Simulation summary

Crystal  Symmetry  Case  Functional  Remark  Result
amorphous In-Zn oxide (In:Zn = 1:3)  -  O atom (bonded to 1 In and 3 Zn; 3.56 Å from the defect) at an O vacancy (charge 0; the missing O was bonded to 1 In and 3 Zn; nearest metals Zn at 1.7 Å, Zn at 1.8 Å, In at 2.0 Å, Zn at 2.4 Å and In at 3.3 Å)  DFT (r2SCAN)  not checked against measurements; a learned potential made the glass; with the core hole its sign may differ  initial-state O 1s core-level binding energy shift relative to the O average in the defect-free film -0.34 eV; initial-state O 1s core-level binding energy shift relative to the same atom in the defect-free structure 0.07 eV
α-cristobalite SiO2 (101) with silanol number α_OH = 4.9 nm⁻² (single silanols)  -  C atom (in C6H15HfO3; bonded to 2 H, O and C; one of 3 alike) of the adsorbed product of the step O-H* + Hf(OEt)4 → O-Hf(OEt)3* + EtOH, surface concentration Γ = 0.61 nm⁻²  r2SCAN+rVV10  the product may have lower forms  carbon–hydrogen bond length 1.10 angstrom; carbon–oxygen bond length 1.41 angstrom; C–C bond length 1.52 angstrom; height relative to the topmost heavy atom of the surface before adsorption 2.9 angstrom
bilayer of H-WSTe (S-W-Te from the bottom) on MoSe2 in AbA BcB stacking  -  stacking written from the bottom layer up, anion sites capitalized, lattice mismatch fully accommodated by strain  r2SCAN+rVV10  not checked against measurements  E_VBM(Γ) − E_vac (top side) -3.853 eV; fraction of the VBM state localized on layer 1 from the bottom 50 %; fraction of the VBM state localized on layer 2 from the bottom 50 %; E_C − E_vac,top at 0.56 of the Γ→K path -3.059 eV; contribution of layer 1 from the bottom to the conduction band minimum 6 %; contribution of layer 2 from the bottom to the conduction band minimum 94 %
bixbyite In2O3  Ia-3  N on O's site next to Si on In's site, charge 0, C1 symmetry  RPBE at r2SCAN's lattice  the structure may be metastable in r2SCAN  N-Si bond distance at the defect site 1.729 angstrom; mean Si–O distance (defect Si to 3 O neighbours) 1.728 angstrom
Sb dissolved interstitially in low-k organosilicate glass (SiCOH) with two CH3 groups for every three Si  -  q = 0, cell-to-cell mean  DFT (r2SCAN)  not checked against measurements; the glass is a bond-switching model  energy barrier to migrate 10 Å from the most stable site 2.07 eV
amorphous InGaZnO4  -  Ga atom (bonded to 4 O; 3.29 Å from the defect) at interstitial H (charge -1; as H on metal; nearest metals Zn at 1.6 Å, In at 2.1 Å, Zn at 2.8 Å, In at 3.0 Å and Ga at 3.3 Å)  HSE06 on r2SCAN geometries  such values missed their lab check; a learned potential made the glass; usually not the lowest form at this charge  quadrupole interaction constant C_Q of the ⁷¹Ga nucleus -19.5 MHz
amorphous Si3N4 with surface densities of 4.3 NH2 and 4.3 NH per nm²  -  MoCl5 adsorbed on a full inhibitor layer of benzenethiol (bound by PhSH + NH2* → C6H5S* + NH3; 3.4 per nm²), cell footprint 1.16 nm², gas pressure set to 10 Pa  transition-state theory on HSE06-D3(BJ)//r2SCAN+rVV10  not checked against measurements; one patch of a glass that a learned potential made; the slab has a lower form; with estimated vibrations  log10 of the equilibrium fractional coverage of the molecular (non-dissociated) precursor state at 400 °C, ignoring its reactions -8.8
SiC  #186  single Shockley stacking fault (1SSF) (4,2) on the (0001) plane, polytype 6H, Zhdanov indices towards the silicon face, 2% equibiaxial in-plane tension (strain), supercell with a fault every 45 Å  DFT (r2SCAN)  not checked against measurements; a shift away from the gap comes only from the repetition  theoretical band gap reduction 0.215 eV; valence band maximum relative to that of the perfect crystal -0.008 eV; CBM shift relative to the perfect crystal -0.222 eV
monoclinic (P21/c) ZrO2 with Ta on 12.5% of the cation sites and compensating vacancies on 3.12% of the cation sites  -  stress-free, one quasi-random Zr27Ta4O64 cell  HSE06 on r2SCAN+rVV10 geometries  not checked against measurements  total energy difference with respect to the polar Pca2_1 polymorph -63.7 meV per formula unit
titanium replacing one aluminum atom in the outermost layer of the (110) surface of RhAl terminated by aluminum and rhodium  -  -  rev-vdW-DF2  -  signed vertical distance of Ti above the clean slab's top atoms -0.04 angstrom; shift of Ti from its lattice site 0.04 angstrom; minimum Ti–Rh interatomic distance 2.60 angstrom; minimum Ti–Al interatomic distance 3.01 angstrom; QTAIM charge of Ti 1.30 e; maximum host-atom displacement 0.07 angstrom
gas-phase abstraction reaction of SiF4 with SiH3 to give SiF3 and SiH3F  -  -  PW6B95-D3(BJ)//ωB97X-D3(BJ)  -  molar reaction enthalpy Δ_rH at T = 298 K 50.6 kJ mol⁻¹
gas-phase reaction MoCl5 + C6H5OH → Mo(OC6H5)Cl4 + HCl  -  second reactant: a molecular model of a phenolic hydroxyl; surface modeled: an oxidised carbon mask, or a resist  transition-state theory with Eckart tunneling on PW6B95-D3(BJ)//ωB97X-D3(BJ)  not checked against measurements  log10 of the bimolecular rate constant in cm³/(molecule·s) at 100 °C (high-pressure limit) -17.5; log10 of the bimolecular rate constant in cm³/(molecule·s) at 200 °C (high-pressure limit) -17.1; log10 of the bimolecular rate constant in cm³/(molecule·s) at 300 °C (high-pressure limit) -16.9; log10 of the bimolecular rate constant in cm³/(molecule·s) at 400 °C (high-pressure limit) -16.7
reaction Ti(CH3)2(Cp)* → Ti(CH3)(Cp)* + CH3* on N/Ti-terminated TiN(100)  -  -  harmonic transition-state theory on optB88-vdW//rev-vdW-DF2  the same calculation in rev-vdW-DF2 missed its lab check on barriers  log10(k_f/s⁻¹) at 200 °C 1.7; log10(k_f/s⁻¹) at 300 °C 3.7; log10(k_f/s⁻¹) at 400 °C 5.1; log10 of the reverse rate constant in s⁻¹ at 300 °C, per site at unit coverages 7.0
Mo  #229  step running along [0-11] that results from misorientation towards (100) on the (211) surface, unreconstructed monatomic step, vicinal (12 5 5) surface, terrace width 15.3 Å, Mo atom with coordination number 13 (cutoff 3.25 Å)  DFT (PBEsol)  -  displacement u_⊥ from the bulk lattice site (normal to the vicinal plane, positive outwards) 0.05 angstrom; mean signed deviation of bond lengths from their bulk values -0.5 %; occupied d-band center relative to the Fermi level -2.85 eV
NHN(a) → N2(a) + H(a) on the Ru(10-15) facet  -  -  RPBE//rev-vdW-DF2  not checked against measurements  reaction energy with each species adsorbed separately -0.26 eV
Al(EtCp) adsorbed on Al-terminated RuAl(100)  -  -  rev-vdW-DF2  this method missed its lab check on binding energies  adsorption Gibbs free energy ΔG_ads(T, p) at T = 200 °C and p = 10 Pa, harmonic approximation 0.39 eV; adsorption Gibbs free energy ΔG_ads(T, p) at T = 300 °C and p = 10 Pa, harmonic approximation 0.67 eV; adsorption Gibbs free energy ΔG_ads(T, p) at T = 400 °C and p = 10 Pa, harmonic approximation 0.94 eV